Calculated properties

* silicon monosulfide (SiS) (Cmc2_1, No. 36), free-standing 2D crystal, number of layers: 1: DFT (r2SCAN) electron affinity 4.7 eV
* Pt3SnS8, neutral platinum-on-sulfur antisite (site 1 of 4) in a sheet, calculated in a cell of 36 atoms: DFT (PBEsol) (remark: doubtful) electron affinity 4.7 eV